HSE06 on r2SCAN geometries run on amorphous InGaZnO4 (cooled at 3 K/ps), O atom (bonded to 2 In and 1 Ga; 3.07 Å from the defect) at interstitial H (charge -1; as H on metal; nearest metals In at 1.7 Å, Zn at 2.5 Å, Ga at 2.7 Å, Ga at 2.7 Å and Ga at 3.6 Å) (remark: such values missed their lab check; a learned potential made the glass; usually not the lowest form at this charge; includes a lasting rearrangement of the glass) finished: quadrupole coupling C_Q of ¹⁷O = 5.15 MHz